Calculated properties

We ran r2SCAN molecular dynamics on the recoil ejection of In from the surface of bare In0.5Ga0.5As(110) slab (6.46 eV recoil of an In lying 0.71 Å below the topmost atom (3 In-As bonds to the surface) at 25° to the outward normal, random open azimuth, 1.46 nm² supercell, 0 K, one trajectory) and found that its kinetic energy of the indium atom's motion normal to the surface at 160.41 fs into the trajectory is 1.56 eV, its kinetic energy of the indium atom's motion normal to the surface at 194.37 fs into the trajectory is 1.18 eV, its kinetic energy of the indium atom's motion normal to the surface at 231.06 fs into the trajectory is 0.93 eV and its kinetic energy of the indium atom's motion normal to the surface at 269.48 fs into the trajectory is 0.82 eV.